Computed values

Ga2In2As3Sb on SiGe3 at −1.2% strain, cation first by PBE (remark: positive if it keeps its carrier in the second material) -> valence band offset -0.0114 eV, conduction band offset -0.807 eV